Simulation summary

When the reaction O-Si(OH)(OEt)2* + H2O → O-Si(OH)2(OEt)* + EtOH (co-reactant's ligand exchange; following O-H* + Si(OEt)4 → O-Si(OEt)3* + EtOH and then O-Si(OEt)3* + H2O → O-Si(OH)(OEt)2* + EtOH; the grafted Si is bonded to one O of the surface) on α-cristobalite SiO2(101) with 4.9 single silanols per nm² (1.63 nm² cell) is calculated with r2SCAN+rVV10, the equilibrium length of the product's newly created Si-O bond is 1.63 Å and the equilibrium length of the product's newly created H-O bond is 0.98 Å.